Computed values

Nb3S3TeSe2, sheet; PBE (remark: doubtful: the average over energy may be far from the value at the Fermi level itself, and can even change the other way); D(E) averaged from about 0.4 eV below to about 0.4 eV above EF: 0.715 states/eV per atom